{"formula": "In2Ga2S3Te3", "case": "P substituting for S (site 1 of 3) in a sheet, 1 in 6", "xc": "SCAN+rVV10", "calculated widest DOS gap near the Fermi level EF [eV]": 0.220, "calculated occupied-unoccupied gap [eV]": 0.000}
{"formula": "GaAlPAs", "sg": "P3m1", "case": "neutral aluminum-on-phosphorus antisite defect, 36-atom cell", "xc": "PBEsol+D3(BJ)", "remark": "doubtful: the moment doesn't fit the electron count, so bands are partly filled on this k-mesh", "calculated widest DOS gap near the Fermi level EF [eV]": 0.565, "calculated occupied-unoccupied gap [eV]": 0.000}
{"formula": "IrAlF6 (iridium aluminum fluoride)", "sg": "R-3", "case": "neutral iridium-site vacancy, 32-atom cell", "xc": "HSE06", "calculated widest DOS gap near the Fermi level EF [eV]": 2.361, "calculated occupied-unoccupied gap [eV]": 2.361, "total spin moment per cell [μB]": 3, "maximum atom-resolved spin moment [μB]": 0.594}
{"formula": "GaAl7As4Sb4", "sg": "R3m", "case": "neutral gallium-on-aluminum antisite defect (site 6 of 7), 48-atom cell", "xc": "HSE06", "calculated widest DOS gap near the Fermi level EF [eV]": 1.093, "calculated occupied-unoccupied gap [eV]": 1.093}
{"formula": "InAl7PAs7", "sg": "Cm", "xc": "DD-r2SCANH+SOC", "calculated widest DOS gap near the Fermi level EF [eV]": 2.163, "calculated occupied-unoccupied gap [eV]": 2.163}
{"formula": "SnGe2Si9", "sg": "R3", "case": "germanium-site nitrogen (site 2 of 2), 1 in 8", "xc": "r2SCAN", "calculated widest DOS gap near the Fermi level EF [eV]": 0.333, "calculated occupied-unoccupied gap [eV]": 0.333}
{"formula": "Ag3TaSe2Te2", "sg": "Cmm2", "case": "tellurium-site sulfur, 1 in 8", "xc": "LC-ωPBE", "calculated widest DOS gap near the Fermi level EF [eV]": 6.505, "calculated occupied-unoccupied gap [eV]": 6.505}
{"formula": "intermetallic Ba2SnBi2", "sg": "Cc", "case": "barium-site strontium (7-fold site), 1 in 12", "xc": "HSE06", "calculated widest DOS gap near the Fermi level EF [eV]": 0.298, "calculated occupied-unoccupied gap [eV]": 0.298}
{"formula": "hexagonal Gd2O3", "sg": "P-3m1", "xc": "HSE06", "calculated widest DOS gap near the Fermi level EF [eV]": 5.314, "calculated occupied-unoccupied gap [eV]": 5.314, "maximum atom-resolved spin moment [μB]": 6.844, "experiment": "Gd2O3 (Ia-3): band gap 5.2 eV"}
{"formula": "orthorhombic AgAlO2", "case": "silver-site gallium, 25% Ga", "xc": "HSE06", "calculated widest DOS gap near the Fermi level EF [eV]": 1.926, "calculated occupied-unoccupied gap [eV]": 1.926, "experiment": "undoped AgAlO2 (orthorhombic β, Pna21): band gap 2.95 eV"}
{"formula": "Cu2Ga2SeTe3", "sg": "C2", "xc": "HSE06", "calculated widest DOS gap near the Fermi level EF [eV]": 1.295, "calculated occupied-unoccupied gap [eV]": 1.295}
{"formula": "CrCdO6I", "sg": "P312", "xc": "MVS", "remark": "not the ground state", "calculated widest DOS gap near the Fermi level EF [eV]": 1.159, "calculated occupied-unoccupied gap [eV]": 1.159}
{"formula": "LiInRh4O8", "sg": "F-43m", "xc": "PBEsol", "calculated widest DOS gap near the Fermi level EF [eV]": 0.401, "calculated occupied-unoccupied gap [eV]": 0.401}
{"formula": "anorpiment (As2S3)", "sg": "P-1", "xc": "Hartree-Fock", "calculated widest DOS gap near the Fermi level EF [eV]": 8.870, "calculated occupied-unoccupied gap [eV]": 8.870, "experiment": "As2S3 (phase not stated): band gap 2.44 eV"}
{"formula": "InAl4P3Sb2", "sg": "R3m", "case": "Cd substituting for In, 1 in 4", "xc": "r2SCAN+SOC", "calculated widest DOS gap near the Fermi level EF [eV]": 0.525, "calculated occupied-unoccupied gap [eV]": 0.000}
{"formula": "CdZnGeO4", "sg": "Cm", "xc": "PBEsol0", "calculated widest DOS gap near the Fermi level EF [eV]": 2.943, "calculated occupied-unoccupied gap [eV]": 2.943}